{"compound": "La3AlTl3Sn2", "space_group": "Cm", "method": "r2SCAN", "ΔEf [eV atom⁻¹]": -0.58}
{"compound": "Mo4Pd7Pt", "space_group": "C2", "method": "PBEsol", "ΔEf [eV atom⁻¹]": -0.18}